Calculations on InY<sub>3</sub>O (space group P6<sub>3</sub>/mmc) with r2SCAN meta-GGA yield a N_4d(E<sub>F</sub>) of Y in states/(eV·Y atom) of 0.69, a N_5s(E<sub>F</sub>) of In in states/(eV·In atom) of 0.020, a N_5p(E<sub>F</sub>) of In in states/(eV·In atom) of 0.13 and a N_2p(E<sub>F</sub>) of O in states/(eV·O atom) of 0.059.
With r2SCAN meta-GGA, we obtain for CaSr (space group P4/nmm) a N_4d(E<sub>F</sub>) of Sr in states/(eV·Sr atom) of 0.76 and a N_3d(E<sub>F</sub>) of Ca in states/(eV·Ca atom) of 0.49.
Calculations on Ce4OS6 (space group P63mc) with r2SCAN meta-GGA yield a N_5d(E<sub>F</sub>) of Ce in states/(eV·Ce atom) of 0.031, a N_4f(E<sub>F</sub>) of Ce in states/(eV·Ce atom) of 3.48, a N_2p(E<sub>F</sub>) of O in states/(eV·O atom) of 0.015 and a N_3p(E<sub>F</sub>) of S in states/(eV·S atom) of 0.069.
Calculations on Ru<sub>3</sub>La<sub>2</sub>Si<sub>5</sub> (space group P4/mnc) with r2SCAN meta-GGA yield a N_5d(E<sub>F</sub>) of La in states/(eV·La atom) of 0.42, a N_4f(E<sub>F</sub>) of La in states/(eV·La atom) of 0.084, a N_4d(E<sub>F</sub>) of Ru in states/(eV·Ru atom) of 0.55 and a N_3p(E<sub>F</sub>) of Si in states/(eV·Si atom) of 0.21.
With r2SCAN meta-GGA, we obtain for Hf2VAl3 (space group P63/mmc) a N_5d(E<sub>F</sub>) of Hf in states/(eV·Hf atom) of 0.36, a N_3d(E<sub>F</sub>) of V in states/(eV·V atom) of 0.45 and a N_3p(E<sub>F</sub>) of Al in states/(eV·Al atom) of 0.073.
With r2SCAN meta-GGA, we obtain for LaAuSi3 (space group P2/m) a N_5d(E<sub>F</sub>) of La in states/(eV·La atom) of 0.35, a N_4f(E<sub>F</sub>) of La in states/(eV·La atom) of 0.075, a N_5d(E<sub>F</sub>) of Au in states/(eV·Au atom) of 0.055 and a N_3p(E<sub>F</sub>) of Si in states/(eV·Si atom) of 0.15.
Calculations on In<sub>4</sub>Ag<sub>4</sub>Ca (space group I4/m) with r2SCAN meta-GGA yield a N_3d(E<sub>F</sub>) of Ca in states/(eV·Ca atom) of 0.36, a N_4d(E<sub>F</sub>) of Ag in states/(eV·Ag atom) of 0.037, a N_5s(E<sub>F</sub>) of In in states/(eV·In atom) of 0.094 and a N_5p(E<sub>F</sub>) of In in states/(eV·In atom) of 0.36.
With r2SCAN meta-GGA, we obtain for RuMn<sub>3</sub>Hf<sub>4</sub> (space group P4/mmm) a N_5d(E<sub>F</sub>) of Hf in states/(eV·Hf atom) of 0.37, a N_3d(E<sub>F</sub>) of Mn in states/(eV·Mn atom) of 0.74 and a N_4d(E<sub>F</sub>) of Ru in states/(eV·Ru atom) of 0.17.